Simulation summary

Al2 Ti1 (#194)
functional: DFT (r2SCAN)
bulk modulus B: 122 GPa

Ca1 P2 Zn2 (#164)
functional: r2SCAN+rVV10
bulk modulus B: 77 GPa